Simulation summary

Formula & Space group & Functional & Electrical resistivity of a square nanowire 8 nm wide at 300 K (r2SCAN) [μΩ-cm] \\
\hline
Be₂KSb₂ & I4/mmm & r²SCAN & 29.1 \\
GaIrLi₂ & F4̄3m & r²SCAN & 21.7 \\
BeCTi & P6₃/mmc & r²SCAN & 32.6 \\
IrLi₂ & P6/mmm & r²SCAN & 2.1 \\
B₂H₈K₇Rb₂ & I4̄m2 & r²SCAN & 29.4 \\
Mg₂NaPd₂Pt & P4/mmm & r²SCAN & 15.9 \\
Ag₂AsBaGe & I4mm & r²SCAN & 44.7 \\
PRbRu & P4/nmm & r²SCAN & 49.6 \\
Al₅RhSc & P4/mmm & r²SCAN & 23.2 \\
Ti4InB2C2 & R3m & r²SCAN & 24.7 \\
CV₂Zn & R3̄m & r²SCAN & 53.3 \\
AlCaCu₃Ni & Amm2 & r²SCAN & 15.2 \\